First-principles data

WPt3Cu2 (space group P4/mmm) by DFT (PBEsol) => bulk resistivity at room temperature 11.6 uOhm cm
CdSc2ZrO (space group P4/mmm) by r2SCAN meta-GGA => bulk resistivity at room temperature 29.6 uOhm cm
Mo6PtAg (space group Pm-3) by DFT (PBEsol) => bulk resistivity at room temperature 47.4 uOhm cm
SrMgAgAl2 (space group Imm2), with the lattice vectors of SrMgInAl2 by r2SCAN meta-GGA => bulk resistivity at room temperature 16.9 uOhm cm